2H-SiC (P63mc), started as wurtzite; LDA (remark: doubtful: it includes the strain energy of another functional's geometry); energy per atom referenced to the P3m1 structure 3.19 meV per atom